Calculated properties

At the DFT-HSE06 level, dangling bond on a germanium atom with two Ge and one O nearest neighbors, in the vicinity of the Al₂O₃/Ge(001) interface (0.9 Å into the Ge from interface 1, the upper (001) face of Ge against Al2O3, total charge -1, reaction: Ge-H + H in a bond of the channel → bare Ge + H2) (remark: one path at one site in one model; not checked against measurements) shows an activation energy for the reverse reaction, Ea,r of 1.60 eV. At the HSE06-D3(BJ)//r²SCAN+rVV10 with a ωB97M-V cluster correction level, the etch step (*O)SiF3 + HF(g) + MeOH(g) → *OH + CH3OH(g) + SiF4(g) (HF breaking the last Si-O back bond, with MeOH as the proton's relay; once the site has reacted with 2 HF) on amorphous SiO₂ with a surface OH concentration of 4.1 × 10¹⁴ cm⁻² (at the Si that starts bonded to F at 1.56, F at 1.57, F at 1.57 and O at 1.60 Å, whose 1.60 Å bond breaks, 1.45 nm² cell) (remark: r2SCAN+rVV10 missed its lab check on barriers; a higher saddle may lie on the way; a lower path may exist; one patch of a glass that a learned potential made; one site of one small amorphous model; the saddle covers only a later part of the step; the saddle covers only part of the step; the surface is metastable, as it has a lower form) shows a back-reaction barrier from an intermediate of 0.59 eV. According to r²SCAN+rVV10, the reaction GeH3* + H* → GeH2* + H2(g) (elimination from an adsorbed fragment; the group's H leaves with the other site's H) at the two atoms of one dimer (Ge-GeH3 and Ge-H) on otherwise H-covered Si(001)-2×1 (2.36 nm² cell) (remark: not checked against measurements; the path's product lies well above the lowest) has a barrier for the back reaction of the adsorbed products of 0.03 eV. At the ωB97M-V//r²SCAN+rVV10 level, the etch step *HfF4 + *O + HF(g) + HF(g) → *HfF4-F + *O-H + HF(g) (HF splitting its H-F bond over HfF4 and O, with a second HF as the proton's relay) on fluorinated m-HfO₂(1̄11) with 18.3 F/nm² (at a site where one Hf atom starts bonded to O at 1.96, O at 1.98, O at 2.22, F at 2.01, F at 2.05, F at 2.14, F at 2.34 Å, 1.31 nm² cell) (remark: not checked against measurements; the product is barely a minimum; the surface is metastable, as it has a lower form) shows an ETS − E_products(ads) of 0.07 eV. At the RPBE//r²SCAN+rVV10 level, the etch step *Al + *OH + HBr(g) → *Al-Br + H2O(g) (HBr turning OH into H2O) on (0001) surface of AlN with 3/4 of the first-layer aluminum atoms bonded to OH and 1/4 to H₂O (1.00 nm² cell) (remark: not checked against measurements; a higher saddle may lie on the way; other bonds change too; the polar slab has an unscreened field; the saddle covers only a later part of the step; the saddle covers only part of the step; the saddle may be that of another motion; the surface is metastable, as it has a lower form) shows a transition-state energy relative to the adsorbed products of -0.19 eV. According to r²SCAN+rVV10, the etch step *Zn + *SH + HF(g) + H2O(g) → *Zn-F + H2O(g) + H2S(g) (HF turning SH into H2S, with H2O as the proton's relay) on H₂S-covered zinc-blende ZnS(110) (one H₂S per top Zn), a third of them dissociated into SH and H (1.22 nm² cell) (remark: not checked against measurements; a lower path may exist; the product is barely a minimum; the reference surface relaxed to a lower form) has an ETS − E_products(ads) of 0.00 eV. According to HSE06-D3(BJ)//r²SCAN+rVV10 with a ωB97M-V cluster correction, the etch step (*N)3Si(NH2) + HCl(g) → (*N)2SiCl(NH2) + *NH (HCl breaking the Si-N back bond) on NH₂/NH-terminated β-Si₃N₄(101̄0) (4.5 NH₂/nm², 4.5 NH/nm²) (1.32 nm² cell) (remark: r2SCAN+rVV10 missed its lab check on barriers; a higher saddle may lie on the way; the saddle covers only a later part of the step; the saddle covers only part of the step) has a ΔE‡_rev of 0.31 eV. At the r²SCAN+rVV10 level, the etch step *GaF + HF(g) → *GaF-F + H (on 1 N) (HF splitting its H-F bond) on GaN(101̄0) surface passivated with one fluorine atom on every top-layer gallium and one hydrogen atom on every top-layer nitrogen (0.99 nm² cell) (remark: not checked against measurements; a higher saddle may lie on the way; the saddle covers only a later part of the step; the saddle covers only part of the step) shows a ΔE‡_rev of 0.92 eV.